DFT results

## bare zinc-blende ZnS(110), etch step HF(g) → F (on 1 Zn) + H (on 1 S), with the surface's Zn-S parted (HF splitting its H-F bond, starting over Zn and S), 1.22 nm² cell
transition-state theory on ωB97M-V//r2SCAN+rVV10 results
remark: not checked against measurements
log10 of the rate per empty site in s⁻¹ for gas-phase reactant at 1 Torr crossing the barrier at 25 °C: -3.9
log10 of the rate per empty site in s⁻¹ for gas-phase reactant at 1 Torr crossing the barrier at 250 °C: -1.0
log10 of the rate per empty site in s⁻¹ for gas-phase reactant at 1 Torr crossing the barrier at 600 °C: 0.6
log10(k/s⁻¹) from the adsorbed state at 25 °C: -3.4
log10(k/s⁻¹) from the adsorbed state at 250 °C: 3.5
log10(k/s⁻¹) from the adsorbed state at 600 °C: 7.1